Simulation summary

Crystal; Symmetry; Functional; Occupation n_3d per Zn atom; Band center ε_3d − EF of occupied Zn states [eV]
tetragonal La-Au-Zn compound La3AuZn2; P4/mmm, No. 123; r²SCAN; 9.9; -7.16